HSE06 with spin-orbit coupling run on tetragonal Ra3GaSbO7 (space group I4mm) finished: bandgap calculated using HSE06 with SOC = 2.46 eV, spin splitting at the top of the valence band with the HSE06 hybrid functional = 0.000 meV, HSE06 Rashba coefficient α_R at the VBM = 0.00 eV Å, CBM spin splitting (HSE06) = 0.000 meV, Rashba parameter at the conduction band minimum (HSE06) = 0.04 eV Å, valley splitting at the valence band maximum (HSE06) = 0.000 meV
DFT-r2SCAN run on rhombohedral Zr4BN2 (space group R-3m) finished: atomic volume = 14.4 Å3/atom
r2SCAN+rVV10 run on Sc3Ni4Ge4 (space group Immm), (121) surface, no spin finished: surface energy per unit area = 1.70 J m⁻²
DFT-r2SCAN run on Mn3Se2S4 (space group P3m1) finished: E_f = -0.74 eV per atom
DFT-r2SCAN run on tetragonal Na2CdSnS4 (space group I-4) finished: ρ = 3.15 g/cc, decomposition energy ΔE_d (compound minus competing phases) = 27 meV atom⁻¹, E_coh = 3.24 eV per atom
a fit to the RPA's screening (on r2SCAN's bands) run on monoclinic CaHf(AsO4)2 (space group C2/m) finished: range-separation parameter μ = 1.38 Å⁻¹
r2SCAN+rVV10 run on orthorhombic Sc4CoTe (space group Pnma) finished: calculated band gap = 0.00 eV
DFT-r2SCAN run on tetragonal NiRhSn4 (space group I422) finished: B_0 = 111 GPa
r2SCANh run on orthorhombic ordered Hg0.25Zn0.75O (space group Pmn21) finished: calculated band gap = 0.89 eV
DFT-r2SCAN run on monoclinic ScMoO4 (space group P2/c) finished: ρ = 5.04 g/cc, E_coh = 6.31 eV per atom
DFT-r2SCAN run on monoclinic La2Cu2Al (space group C2/c) finished: net spin moment = 0.00 μB/atom
PBEsol, with HSE06's band energies run on cubic ordered Cd0.25Zn0.75Se (space group P-43m) finished: ambipolar mobility = 112 cm² V⁻¹ s⁻¹
DFT-r2SCAN run on Li3TbTe3 (space group R-3), (10-11) surface finished: surface energy per unit area = 0.36 J m⁻²
DFT-PBEsol run on orthorhombic Sc3SiS2 (space group Immm) finished: shear modulus of elasticity = 64 GPa, Young's modulus of elasticity = 157 GPa
r2SCAN+rVV10 run on tetragonal BaY2O2 (space group I4/mmm) finished: middle principal plasma frequency normalised by the highest = 1, integrated solar absorptance A_sol of an optically flat surface = 59 %, luminous transmittance in daylight (10 nm film) = 66 %, quasi-static Q_LSPR (−ε_1/ε_2) at 633 nm = 0.00, power reflection coefficient at 633 nm = 29 %, polarization contrast in reflectance at 633 nm = 4 points
r2SCAN's bands fitted to HSE06's (without spin-orbit coupling) run on rhombohedral CdAlBiTe (space group R3m), temperature: 600, bands: hse06, carriers: electrons, doping: 19 finished: input band gap at the HSE06 level = 0.64 eV
r2SCAN+U run on rhombohedral SrCa2V2O8 (space group R-3) finished: shear modulus of elasticity = 43 GPa, Young's modulus of elasticity = 112 GPa
DFT-HSE06 run on Ba2CaAs2 (space group Ibam) finished: calculated band gap = 1.14 eV
Boltzmann equation in r2SCAN+rVV10 run on trigonal Mg2Al2Po5 (space group P-3m1) finished: relative coherence contribution to the lattice thermal conductivity at 300 K (BTE, r2SCAN) = 5.29 %, κ_L,max/κ_L,min (r2SCAN+vdW, 300 K) = 3.63, lattice thermal conductivity along the least conductive direction at 300 K (BTE, r2SCAN) = 0.66 W/m·K, average frequency-normalised phonon broadening at 300 K from r2SCAN including dispersion interactions = 4.1 %, Tr(κ_L)/3 at 300 K from DFT (r2SCAN) and the Boltzmann transport equation = 1.81 W/m·K
r2SCAN+U run on perovskite TlCrO3 finished: ρ = 9.11 g/cc, decomposition energy ΔE_d (compound minus competing phases) = 50 meV atom⁻¹
DFT-PBEsol run on monoclinic NbCo2B (space group P21/c) finished: B_0 = 284 GPa
DFT-HSE06 run on monoclinic Tl2Ca3I8 (space group C2/m) finished: calculated minimum direct energy gap = 4.34 eV, bandgap calculated with spin–orbit coupling (SOC) = 3.73 eV
DFT-HSE06 run on rhombohedral NaLu2F7 (space group R-3m) finished: calculated minimum direct energy gap = 9.05 eV
G₀W₀@r2SCAN run on L12 Ni3Ge (space group Pm-3m) finished: τ_e at 2 eV (G₀W₀) = 7.4 fs, inelastic mean free path of electrons at 2 eV from one-shot GW = 7.0 nm, inelastic mean free path of electrons at 5 eV from one-shot GW = 1.9 nm, quasihole lifetime at 2 eV from one-shot GW = 2.2 fs, hole IMFP at 2 eV (G0W0) = 0.4 nm
DFT (LDA) run on Hg2SeS (space group P-4m2) finished: E_f = -0.18 eV per atom
G₀W₀@PBEsol run on YCo3 (space group Cmcm) finished: electron lifetime at 2 eV (G0W0 on PBEsol) = 4.1 fs, electron λ_inel (2 eV, G₀W₀ on PBEsol) = 0.7 nm, electron λ_inel (5 eV, G₀W₀ on PBEsol) = 0.4 nm, G0W0/PBEsol hot-hole lifetime at 2 eV = 2.2 fs, hole inelastic mean free path at 2 eV (G0W0 on top of PBEsol) = 0.2 nm, PBEsol-based G₀W₀ electron inelastic mean free path ratio (majority over minority spin) at 2 eV = 2.9
r2SCAN, from the optical spectrum run on hexagonal CaMgTl (space group P-62m) finished: ħω_p (Drude) = 3.80 eV
DFT-r2SCAN run on UWO5 (space group P2221) finished: shear modulus of elasticity = 70 GPa, Young's modulus of elasticity = 180 GPa
r2SCAN+rVV10 run on tetragonal GaSb2Te(001) surface (space group P4/mmm) finished: electron work function = 4.52 eV
phonons alone in PBEsol, with the spins held in order, at 300 K run on orthorhombic Fe7Pd6 (space group Pbam) finished: phonon-limited electron MFP at 300 K = 30.6 nm, electron-phonon resistivity ρ_e-ph at T = 300 K = 9.50 uOhm cm
r2SCAN+rVV10 run on Li3SbO4 (space group P2/c), (10-1) surface finished: surface energy per unit area = 1.07 J m⁻²
r2SCAN+U run on orthorhombic Ba2Cu3O5 (space group Cmmm) finished: max. atomic moment = 0.57 μB, magnetization = 0.00 T, min(E_non-FM) − E_FM = -162 meV per magnetic atom